DFT results

DFT (r2SCAN) predicts that Ru<sub>2</sub>As (ruthenium arsenide) (space group Pnma, #62) has a net moment of 0.0 μB per atom. DFT (r2SCAN) predicts that Cs<sub>4</sub>PbO<sub>4</sub> (cesium lead oxide) (space group P-1, #2) has a net moment of 0.0 μB per atom. DFT (r2SCAN) predicts that ReCoP (rhenium cobalt phosphide) (space group Pnma, #62) has a net moment of 0.3 μB per atom. r2SCAN+rVV10 gives red lead (space group Pnnm, #58) a net moment of 0.0 μB per atom. DFT (r2SCAN) predicts that lithium molybdate(IV) (space group C2/m, #12) has a net moment of 0.0 μB per atom. r2SCAN+U+rVV10 predicts that Na3VO4·3H2O (space group R3) has a net moment of 0.0 μB per atom. DFT-PBEsol predicts that LuPtSn intermetallic (space group P-62m, #189) has a net moment of 0.0 μB per atom. DFT (r2SCAN) gives Ca<sub>6</sub>OsGa<sub>2</sub> intermetallic (space group Immm, #71) a net moment of 0.1 μB per atom. DFT-PBE gives ordered Ta<sub>0.5</sub>Nb<sub>0.5</sub>B (space group Pmc2<sub>1</sub>, #26) a net moment of 0.0 μB per atom. r2SCAN+rVV10 gives Pb(AsF<sub>6</sub>)F (space group C2/m, #12) a net moment of 0.0 μB per atom. DFT (r2SCAN) gives Hf2Ti7C6 (space group R-3) a net moment of 0.0 μB per atom. DFT (r2SCAN) predicts that calcium hydroxychloride (space group P6<sub>3</sub>mc, #186) has a net moment of 0.0 μB per atom.